Computed values

Formula  Space group  System  Method  Remark  Result  experiment
HfNbSi  Ima2  -  PET-OMat-S (machine-learned potential)  -  lowest optical phonon at the zone centre (negative if imaginary) 114.7 cm⁻¹  -
PbS2 (lead(IV) sulfide)  Fd-3m, No. 227  same cell size and shape as SnS2  r2SCAN meta-GGA  without LO-TO splitting  highest zone-center phonon 293 cm-1  -
Au5Ta  Cmmm, No. 65  -  SG4  -  density of states within about 0.2 eV of the Fermi level 0.727 states/eV per atom  -
Zn4PbSe2Te3  R3m, No. 160  -  rev-vdW-DF2  -  hole mass (harmonic mean over directions) 0.281 m_e  -
Mn3Sc2HfGe3  Amm2, No. 38  -  PET-OMat-S (machine-learned potential)  -  bulk modulus 109 GPa  -
ordered CdSe0.75Te0.25  Cm, No. 8  -  HISS  -  calculated smallest direct gap 1.625 eV  -
AlN (aluminum nitride)  P42/mnm, No. 136  (110) biaxial strain, ε = -1%  DFT (PBEsol)  -  calculated band gap 3.8 eV  unstrained AlN (hexagonal, P63mc): band gap = 6.3 eV
HgAg2GeS3Se  Cm, No. 8  -  HSE12s  -  elastic Debye temperature 206.4 K  -
In2KCsCl6  R3, No. 146  -  MACE-MPA-0 (machine-learned potential)  -  volume 34 Å³/atom  -
Ga2AuAlBa  Imm2, No. 44  -  HSE06 hybrid DFT  -  formation energy -0.5 eV/atom  -
PdLaMgSi2  F222, No. 22  -  WC  -  density of states within about 0.4 eV of the Fermi level 0.275 states/eV per atom  -
PtRh2YB  P4/mmm, No. 123  -  r2SCAN meta-GGA  -  density of states within about 0.2 eV of the Fermi level 0.053 states/eV per atom  -
MnTl2Cl5Br  I4mm, No. 107  same cell size and shape as Cs2MnCl5Br  HSE06 hybrid DFT  without LO-TO splitting  highest zone-center phonon 341 cm-1  -
Hf2PdCu3  P4mm  -  HSE06 hybrid DFT  doubtful: it includes the strain energy of another functional's geometry  formation energy -0.4 eV/atom  -
Ga2PN  P4/mmm  -1.2% biaxial strain in the (001) plane  DFT (PBEsol)  -  volume 13 Å³/atom  -
Ta2Y2La3O12  Cm, No. 8  -  r2SCAN meta-GGA  -  formation energy -3.6 eV/atom  -
VNi  Cmmm  on the lattice of VRh  HISS  -  density of states within about 0.2 eV of the Fermi level 0.734 states/eV per atom; mean Fermi velocity 2.819 10⁵ m/s  -
NiVTa2  P4/mmm, No. 123  -  r2SCAN meta-GGA  -  lowest optical phonon at the zone centre (negative if imaginary) 100.9 cm⁻¹  -
RbLi2YCl6  R-3  +1.8% shear strain between [0001] and [1-100]  DFT (PBEsol)  without LO-TO splitting  highest zone-center phonon 323 cm-1  -
ordered AlAs0.25Sb0.75  P-4m2, No. 115  -  PET-OMAD-S (machine-learned potential)  -  volume 27 Å³/atom  -
Ni2TiSi2  P4/mbm, No. 127  same cell size and shape as MoNi2Si2  LAK  -  density of states within about 0.2 eV of the Fermi level 0.519 states/eV per atom; spin polarisation near the Fermi level -5.11 %  -
CuRh2Hf  P4/mmm, No. 123  -  DFT-LDA  -  volume 14 Å³/atom  -
orthorhombic tin selenide  Pnma, No. 62  -  HSE06 hybrid DFT  doubtful: it includes the strain energy of another functional's geometry  formation energy -0.4 eV/atom  formation enthalpy = -88.7 kJ/mol (298.15 K)
InCdCuS3  Cm, No. 8  -  DFT (PBEsol)  -  shear modulus (Hill average) 22.65 GPa; Young's modulus (Hill average) 61.29 GPa; Poisson's ratio (Hill average) 0.353; longitudinal speed of sound in a polycrystal 4.536 km/s; transverse speed of sound in a polycrystal 2.161 km/s; elastic Debye temperature 257.9 K  -